Formula & Space group & Case & Method & Mean atomic volume [Å³ per atom] \\
\hline
ordered GaP₀.₇₅Sb₀.₂₅ & Amm2 & uniaxially strained by +1% along [100] & RPBE & 24.3 \\